According to hybrid DFT (HSE06), AcCrPoO6 (P-31c, No. 163) has a calculated band gap of 2.00 eV.